Simulation summary

We ran r²SCAN+rVV10 on the (100) surface of Be2GeS4 (I-42m) and found that its surface energy is 0.7 J/m2.
We ran DFT (r2SCAN) on ScAuTe (P4/nmm, #129) and found that its magnetic moment is 0.0 μB/atom.
When PbCO3 (R32) is calculated with hybrid DFT (HSE06), the computed band gap is 4.5 eV. Experiment gives PbCO3 (Pnma) a band gap of 4.4 eV.
We ran phonons alone in r²SCAN, at 300 K on Zr4AsP3 (P-6m2, #187) (spin-orbit: if heavy) and found that its phonon-limited resistivity at 300 K in r2SCAN, with any correction for spin-orbit coupling is 29.02 μΩ cm and its mean free path of electrons at 300 K in r2SCAN, with any correction for spin-orbit coupling is 10.3 nm.
We ran r²SCAN+rVV10 on TaHf12CoBa14O42 (P3m1, #156) and found that its magnetic moment is 0.0 μB/atom.
We ran rev-vdW-DF2 on ZnCuSeBr (R3m, #160) and found that its formation energy is -0.5 eV/atom.
We ran DFT (r2SCAN) on ZnTh6S4 (Cmcm) and found that its width of the hyperbolic range of photon energy is 0.00 eV, its chroma C* is 12, its lightness L* is 83, its redness a* is -1, its yellowness b* is 12 and its least plasma energy over polarisations is 2.02 eV.
When Ba2V2O5 (P4/mmm) is calculated with DFT (r2SCAN), the density is 6.04 g/cm³, the energy above competing phases is 89 meV/atom, the cohesive energy is 5.84 eV/atom and the states at Fermi level is 0.45 per eV per atom.
We ran r²SCAN+U on PdMnO4 (P21/c, #14) and found that its volume is 11 Å³/atom.
When BeNd2O4 (Pna21, #33) is calculated with DFT (r2SCAN), the shear modulus is 69 GPa and the Young's modulus is 176 GPa.
We ran DFT (r2SCAN) on beta-PbO2(110) surface and found that its ionization potential is 7.8 eV.
When NiHg3O5 (C2/c, #15) is calculated with r²SCAN+U, the formation energy is -0.4 eV/atom.
We ran DFT (r2SCAN) on Au4MgCa (F-43m, #216) and found that its formation energy is -0.5 eV/atom.
When the (100) surface of LuPtSn (F-43m) is calculated with DFT (r2SCAN), the work function is 4.2 eV.
When Ga3N2O2F11 (C2/c, #15) is calculated with r²SCANh, the computed least direct gap is 4.70 eV, the density is 3.62 g/cm³ and the energy above competing phases is -13 meV/atom.
When W2NiS6 (P-3m1, #164) is calculated with r²SCAN+rVV10, the bulk modulus is 56 GPa.
We ran DFT-PBEsol on TiHf3N4 (Pm-3m, #221) and found that its density is 12.10 g/cm³, its energy above competing phases is 37 meV/atom and its states at Fermi level is 0.36 per eV per atom.
When TmHO (F-43m, #216) (temperature: 300, mass of: O, mass: 32.0) is calculated with Boltzmann equation in r²SCAN, with O's mass set to 32, the share of the lattice thermal conductivity that is tunnelling between modes at 300 K by the Boltzmann equation in r2SCAN, with one element's mass changed is 0.32 %, the share of the heat-carrying phonons' scattering that is by four-phonon collisions at 300 K by the Boltzmann equation in r2SCAN, with one element's mass changed is 4.7 %, the free path beyond which half of the heat is carried at 300 K by the Boltzmann equation in r2SCAN, with one element's mass changed is 162.6 nm, the lattice thermal conductivity along a at 300 K by the Boltzmann equation in r2SCAN, with one element's mass changed is 25.31 W/(m K), the lattice thermal conductivity along b at 300 K by the Boltzmann equation in r2SCAN, with one element's mass changed is 25.31 W/(m K) and the lattice thermal conductivity along c at 300 K by the Boltzmann equation in r2SCAN, with one element's mass changed is 25.31 W/(m K).
We ran r²SCANh on NbTaCaO6 (P3, #143) and found that its formation energy is -3.2 eV/atom.
We ran r²SCAN+rVV10 on HgTe7 (P3121) and found that its formation energy is 0.0 eV/atom.
When W8Se9S16 (P-3, #147) is calculated with r²SCAN+rVV10, the density is 6.62 g/cm³, the energy above competing phases is 59 meV/atom and the cohesive energy is 4.87 eV/atom.
We ran Boltzmann equation in PET-MAD, on a structure that the potential relaxed and DFT didn't on TaAu3Te4 (P-43m, #215) (temperature: 300) and found that its share of the lattice thermal conductivity that is tunnelling between modes at 300 K by the Boltzmann equation in a learned potential is 4.40 %, its share of the heat-carrying phonons' scattering that is by four-phonon collisions at 300 K by the Boltzmann equation in a learned potential is 34.4 %, its free path beyond which half of the heat is carried at 300 K by the Boltzmann equation in a learned potential is 65.4 nm, its lattice thermal conductivity along a at 300 K by the Boltzmann equation in a learned potential is 1.16 W/(m K), its lattice thermal conductivity along b at 300 K by the Boltzmann equation in a learned potential is 1.16 W/(m K) and its lattice thermal conductivity along c at 300 K by the Boltzmann equation in a learned potential is 1.16 W/(m K).
We ran G₀W₀@r²SCAN, with spin-orbit coupling where it matters, at 300 K on In3MgSb3Te (R3m, #160) (start: r²SCAN, carriers: electrons) and found that its density-of-states mass of the electrons by G0W0 is 0.08 mₑ.
When MgSb2Te4 (R-3m, #166) (temperature: 600, bands: hse06, carriers: holes, doping: 19) is calculated with perturbation theory (r²SCAN), the electronic permittivity, as AMSET was given it is 20.0.
When Ba2ZrO6Te (Cm, #8) is calculated with DFT (r2SCAN), the computed band gap is 2.3 eV.
When MnAg2O3 (C2/m, #12) is calculated with DFT (r2SCAN), the shear modulus is 31 GPa and the Young's modulus is 86 GPa.
When IrAsS (Pbca, #61) is calculated with r²SCAN+rVV10, the magnetic moment is 0.0 μB/atom.
When 2H-ScCuO2 (temperature: 300, mass of: Sc, mass: 88.9) is calculated with Boltzmann equation in r²SCAN+U, with Sc's mass set to 88.9, the share of the lattice thermal conductivity that is tunnelling between modes at 300 K by the Boltzmann equation in r2SCAN+U, with one element's mass changed is 0.49 %, the share of the heat-carrying phonons' scattering that is by four-phonon collisions at 300 K by the Boltzmann equation in r2SCAN+U, with one element's mass changed is 12.5 %, the free path beyond which half of the heat is carried at 300 K by the Boltzmann equation in r2SCAN+U, with one element's mass changed is 180.7 nm, the lattice thermal conductivity along a at 300 K by the Boltzmann equation in r2SCAN+U, with one element's mass changed is 20.10 W/(m K), the lattice thermal conductivity along b at 300 K by the Boltzmann equation in r2SCAN+U, with one element's mass changed is 20.10 W/(m K) and the lattice thermal conductivity along c at 300 K by the Boltzmann equation in r2SCAN+U, with one element's mass changed is 33.98 W/(m K).
We ran DFT (r2SCAN) on DyBO3 (R-3c, #167) and found that its volume is 12 Å³/atom.
When Rh2MnO4 (P2/m, #10) is calculated with Boltzmann equation in the hybrid HSE06, the share of the lattice thermal conductivity that is tunnelling between modes at 300 K by the Boltzmann equation in HSE06 is 2.89 % and the mean width of the phonons, as a share of their frequency, at 300 K by the Boltzmann equation in HSE06 is 2.05 %.
We ran r²SCAN's bands fitted to HSE06's (with spin-orbit coupling) on Ga12HgCs4Sb6P4 (I-42m, #121) and found that its band gap of the bands used, in HSE06 with spin-orbit coupling is 1.22 eV.
We ran r²SCAN+rVV10 on LuTe (P63/mmc, #194) and found that its formation energy is -1.3 eV/atom.